Simulation summary

Compound & Symmetry & System & Functional & Remark & Result \\
\hline
LiIrNb & P-62m, #189 & - & HSE12s & doubtful & density of states within about 0.2 eV of the Fermi energy 0.643 states/eV per atom \\
silver indium ditelluride (AgInTe$_2$) & R-3m, #166 & - & LDA (VWN) & doubtful & density of states within about 0.2 eV of the Fermi energy 0.514 states/eV per atom \\
AgPd$_3$Hf$_2$ & P4mm, #99 & - & DFT-HSE06 & - & density of states within about 0.2 eV of the Fermi energy 0.272 states/eV per atom; Voigt–Reuss–Hill shear modulus 65.34 GPa; E$_{Hill}$ 172.0 GPa; single-crystal elastic constant C11 215.1 GPa; single-crystal elastic constant C12 142.8 GPa; single-crystal elastic constant C13 109.9 GPa \\
GaZr$_2$N & P6$_3$/mmc, #194 & using the Ti$_2$GaN cell parameters & DFT-r2SCAN & - & density of states within about 0.2 eV of the Fermi energy 0.252 states/eV per atom \\
TaTi$_2$Sb & P4/mmm, #123 & - & DFT-PBEsol & - & density of states within about 0.2 eV of the Fermi energy 0.703 states/eV per atom; mean Fermi velocity ⟨v$_F$⟩ 3.466 10⁵ m/s; Voigt–Reuss–Hill shear modulus 80.59 GPa; E$_{Hill}$ 204.8 GPa; single-crystal elastic constant C11 227.8 GPa; single-crystal elastic constant C12 120.4 GPa \\
AgAuPd & I4mm, #107 & - & DFT-PBEsol & - & density of states within about 0.2 eV of the Fermi energy 0.387 states/eV per atom; mean Fermi velocity ⟨v$_F$⟩ 8.235 10⁵ m/s; Voigt–Reuss–Hill shear modulus 43.08 GPa; E$_{Hill}$ 118.8 GPa; single-crystal elastic constant C11 228.4 GPa; single-crystal elastic constant C12 115.1 GPa \\
anti-ThCr2Si2-type BiLa$_2$O$_2$ & - & +0.8% biaxial strain parallel to (001) & revTPSS & - & density of states within about 0.2 eV of the Fermi energy 0.160 states/eV per atom \\
Hf2PdPt3 & P4mm & - & AM05 & - & density of states within about 0.2 eV of the Fermi energy 0.568 states/eV per atom \\